DFT results

hexagonal Y6GaSn2 (P-62m) | DFT-r2SCAN | total magnetic moment per atom: 0.56 Bohr magnetons per atom
C11H10N2O (Cc) | r2SCAN+rVV10 | second-order elastic constant C11: 37.4 GPa | second-order elastic constant C12: 10.0 GPa | second-order elastic constant C13: 6.6 GPa | second-order elastic constant C22: 27.2 GPa | second-order elastic constant C23: 5.0 GPa | second-order elastic constant C33: 21.0 GPa
tetragonal Fe5Co3 (I4/mmm) | DFT-r2SCAN | spontaneous magnetization: 2.44 T | DOS spin polarization at EF: 8 %
tetragonal TaIr4Al5 (P4/mmm) | DFT-r2SCAN | rigidity modulus: 128 GPa | Young's modulus of elasticity: 323 GPa | Poisson's ratio (μ): 0.26 | calculated density: 12.8 g/cm^3 | incompressibility K: 225 GPa | universal elastic anisotropy index: 0.17
tetragonal BaPdZnSi2 (I-4m2) | DFT-r2SCAN | mean imaginary part of the interband dielectric function from 800 to 2500 nm: 17
CaSiAs2 (I-42d) | r2SCAN shifted to the HSE06 gap | no(589 nm): 3.57 | refractive index for 589 nm light polarised parallel to the c-axis: 3.41
tetragonal Mg2PdIn8 (P4/mmm) | DFT-r2SCAN | small-sphere absorption in water over the 400–700 nm range: 5.5 μm²/μm³ | small-sphere absorption in water over the 700–1350 nm range: 1.5 μm²/μm³
monoclinic Rb2Co2PaO6 (Cm) | r2SCAN+U | total magnetic moment per atom: 0.09 Bohr magnetons per atom
trigonal MgRhF6 (P312) | DFT-r2SCAN | hull distance: 15 meV atom⁻¹ | cohesive energy of the solid: 4.05 eV per atom | calculated density: 4.31 g/cm^3
orthorhombic Eu3Rh (Pnma) | DFT-r2SCAN | magnetic moment at the Rh site: -0.30 μ_B
Rb2SmHoTe4 (P2/m) | r2SCAN+rVV10 shifted to the HSE06 gap | static refractive index n(0): 2.48 | ε_inf: 6.17 | RI at 589 nm: 2.80 | long-wavelength birefringence: 0.162 | Δn at 589 nm: 0.303 | photon energy at which the direct absorption coefficient reaches 1 μm⁻¹: 2.74 eV
triclinic Cr4Al11 (P-1) | DFT-r2SCAN (remark: metallic, and in good metals electrons carry most of the heat) | bulk/shear modulus ratio: 1.32 | longitudinal sound velocity vL: 7.26 km s⁻¹ | shear wave velocity: 4.46 km s⁻¹ | average acoustic velocity: 4.92 km s⁻¹ | Debye temperature TD: 596 K | minimum lattice thermal conductivity: 1.5 W/m-K
cubic Mg3TiIr2 (Fd-3m) | DFT-r2SCAN | ε″ (interband, 0.5 eV): 42 | ε″ (interband, 0.75 eV): 28 | ε″ (interband, 1 eV): 27 | ε″ (interband, 1.25 eV): 24 | ε″ (interband, 1.5 eV): 21 | ε″ (interband, 2 eV): 22
NiPdB (Fdd2) | DFT-r2SCAN | ε″ (interband, 0.5 eV): 75 | ε″ (interband, 0.75 eV): 51 | ε″ (interband, 1 eV): 35 | ε″ (interband, 1.25 eV): 26 | ε″ (interband, 1.5 eV): 27 | ε″ (interband, 2 eV): 17
tetragonal NbVRu (P4/nmm) | DFT-r2SCAN | unscreened intraband plasma energy: 4.72 eV | minimum unscreened plasma energy over polarizations: 2.63 eV | lowest plasmon energy: 10.48 eV | solar absorptance of an opaque sample: 37 % | daylight transmittance of a 10 nm film: 11 % | spectral extent of optical hyperbolicity: 0.00 eV
C12H8CuI2N2O4 (P21/c) | DFT-HSE06 | calculated VBM–CBM gap: 3.36 eV
monoclinic Y4SnSb2Se (P2/m) | r2SCAN+rVV10 | second-order elastic constant C46: 18.4 GPa
monoclinic GdNpCl6 (C2) | r2SCAN+rVV10 | Gd 5d orbital occupancy per atom: 1.6 | Gd 4f orbital occupancy per atom: 7.1 | centre of gravity of the occupied Gd 4f states with respect to the top of the valence band: -5.43 eV | Np 6d orbital occupancy per atom: 1.6 | Np 5f orbital occupancy per atom: 4.2 | centre of gravity of the occupied Np 5f states with respect to the top of the valence band: -0.20 eV
monoclinic CsCrGeTe3 (P21/m) | r2SCAN+rVV10 | CBM effective mass: 0.90 m_0
cubic Sc6Al2CO (Fm-3m) | DFT-r2SCAN | real part ε1 of the complex permittivity for 633 nm light: 15 | ε″(633 nm): 23
BiCo4O8 (C2/m) | r2SCAN+U | formation energy from the elements: -1.11 eV per atom
orthorhombic Pt6AuZn5 (Immm) | DFT-r2SCAN | Fermi-level DOS including spin-orbit effects: 0.25 per eV per atom
tetragonal W2Ir3Ga (P4/mmm) | DFT-r2SCAN | reflectance at a wavelength of 450 nm: 58 % | reflectance at a wavelength of 550 nm: 57 % | reflectance at a wavelength of 633 nm: 57 % | reflectance at a wavelength of 650 nm: 56 %
V2Rh3Pt3 (Pm) | DFT-r2SCAN | V 3d projected DOS at the Fermi level (states/eV per V atom): 0.80 | Rh 4d projected DOS at the Fermi level (states/eV per Rh atom): 0.95 | Pt 5d projected DOS at the Fermi level (states/eV per Pt atom): 0.64